Calculated properties

compound  space group  system  functional  remark  result
SmAgPb  Cmc2$_{1}$, #36  -  PBEsol  -  net spin moment 1.90 μB/atom
(110) ZrRuCoGa surface  F$\bar{4}$3m, #216  10.8 Å thick layer  HSE06  -  mean density of states in a window of roughly ±0.2 eV centred on E$_{F}$ 0.334 states/eV per atom
Ti3Se4  P63/m  Ga substituting for Ti, 5.56% Ga  r2SCAN  -  a-axis lattice constant 9.896 Å; unit cell dimension c 3.609 Å; mean distance between the dopant and its 6 nearest neighbours 2.647 Å; change in cell volume per atom 0.999 %
SrIn$_{8}$  I4/mmm, #139  -  PBEsol  -  mean atomic volume 26.6 A^3/atom
Hf$_{2}$Mn$_{3}$Ga  P6$_{3}$/mmc, #194  -  PBEsol+DMFT  -  highest long-lived on-site d-electron moment in the paramagnetic (PM) phase 0.630 μ_B; max. instantaneous d moment 2.120 μ_B; quasi-particle mass in units of the bare band mass 1.645
InTe-II  -  tungsten at the indium position (WIn), substituted fraction x = 1/16  HSE06  -  substitutional energy 2.25 eV
Mn$_{2}$Fe$_{3}$Co  P3m1, #156  ruthenium at the cobalt position (RuCo), substituted fraction x = 1/6  PBEsol  -  a-axis lattice constant 3.952 Å; unit cell dimension c 4.840 Å; mean distance between the dopant and its 8 nearest neighbours 2.468 Å; change in cell volume per atom 0.975 %
Cs$_{2}$InF$_{5}$  P4/mmm, #123  neutral vacant indium site (VIn), 32-atom supercell  HSE06  -  mean radial displacement of the defect's first coordination shell (positive outward) -0.092 Å; max. displacement of host atoms 0.206 Å
LaTiAlGe$_{2}$  I$\bar{4}$m2, #119  -  r2SCAN  -  mean density of states in a window of roughly ±0.4 eV centred on E$_{F}$ 0.717 states/eV per atom
ordered Sn$_{0.4}$Ge$_{0.3}$Si$_{0.3}$  Cm, #8  bismuth at the germanium position (BiGe) (site 1 of 3), substituted fraction x = 1/9  HSE06  doubtful: it includes the strain energy of another functional's geometry  substitutional energy 0.78 eV
NaCaLuH$_{6}$  P$\bar{6}$, #174  neutral calcium antisite on the lutetium site (CaLu), 54-atom supercell  HSE06  -  calculated maximum gap around the Fermi energy 4.210 eV; calculated energy separation between the highest filled and lowest empty states 0.000 eV
Ba$_{3}$FeRuZnO$_{9}$  P3m1, #156  -  r2SCAN  not the ground state  net spin moment 0.40 μB/atom